Computed values

Te_Si at a single Shockley stacking fault (1SSF) of type (4,2) on (0001) in silicon carbide in P6₃mc (6H polytype, Zhdanov notation read towards the Si face, charge state 0) was studied in HSE06 on r2SCAN geometries (remark: not checked against measurements), where its E_seg at the site nearest the fault plane, negative for binding equals -0.151 eV and its E_seg at the most stable site near the fault, negative for binding equals -0.184 eV.
Within RPBE on r2SCAN geometries, Cd substituting for Ru at the I1 intrinsic stacking fault on (0001) in ruthenium in P6₃/mmc (remark: not checked against measurements; the reference site may not be converged) is found to have an E_seg at the site nearest the fault plane, negative for binding of -0.509 eV.